Calculations on the etch step (*N)2(*NH)Si(OH) + H2O(g) + H2O(g) → (*N)2Si(OH)2···*NH2 + H2O(g) (H2O adding across the Si-N back bond (to *NH), with a second H2O as the proton's relay) on β-Si₃N₄(0001) with OH and NH coverages of 6.0 and 6.0 nm⁻² (periodic slab with a lateral area of 1.50 nm²) with HSE06-D3(BJ)//r2SCAN+rVV10 with a ωB97M-V cluster correction (remark: r2SCAN+rVV10 missed its lab check on barriers; a higher saddle may lie on the way; the surface is metastable, as it has a lower form) yield an activation energy from the adsorbed state of 3.07 eV, a ΔE‡ measured from the separated reactants of 1.90 eV and a ΔE‡_rev (adsorbed products → TS) of 1.36 eV. Calculations on the etch step (*NH)2(*O)SiF + HF(g) + NH3(g) → (*NH)2SiF2 + *OH + NH3(g) (HF breaking the Si-O back bond, with NH3 as the proton's relay; NH in place of two of the site's O neighbours) on α-cristobalite SiO₂(101) at a single-silanol coverage of 4.9 groups/nm² (periodic slab with a lateral area of 1.63 nm²) with r2SCAN+rVV10 (remark: this method missed its lab check on barriers; a higher saddle may lie on the way; a proton is already shared or passed in the adsorbed state; the products lie above the transition state; the saddle covers only a later part of the step) yield an activation energy from the adsorbed state of 1.30 eV. With RPBE//r2SCAN+rVV10, we obtain for the reaction SbH2* → SbH* + H* (decomposition of an adsorbed fragment; the group's H moves to a surface Si atom that is three or more bonds from its site, and its Sb atom bonds to a surface Si atom that is bonded to its site) at the two atoms of one dimer (Si-SbH2 and Si-H) on otherwise clean Si(001)-2×1 (2.36 nm² cell) (remark: r2SCAN+rVV10 missed its lab check on barriers; a bare dimer is flat rather than buckled in some state; a spin crossing wasn't calculated; its electronic state is in doubt; the forward barrier counts from a state in which a bond has already changed) an activation barrier relative to an intermediate of 0.69 eV and a barrier for the back reaction out of an intermediate of 0.69 eV.